Calculated properties

Task: estimate the r2SCAN+rVV10 + transition-state theory with a kT/h prefactor result for a Si dangling bond backed by two O and one Si near the SiO₂/Si(110) interface (1.4 Å into the amorphous SiO2 from interface 1, total charge 0, reaction: among the atoms of Si• + H2S, a step that breaks S-H and forms Si-H) (remark: one path at one site in one model; a more direct path may be much lower; the products have a lower arrangement; not checked against measurements).
Answer: log10 of the zero-point-corrected reverse rate per second (at 125 °C) 9.4 and log10 of the zero-point-corrected reverse rate per second (at 400 °C) 11.0